At the r2SCAN meta-GGA level, the substitutional Ru-S pair (both on Cu sites) in copper [Fm3̄m] (3.80 Å pair in a 108-site cell, parent sites 3.57 Å apart, 4 host atoms common to both first shells) shows a shortest S-Cu interatomic distance of 2.45 Å and a S off-site displacement of 0.19 Å.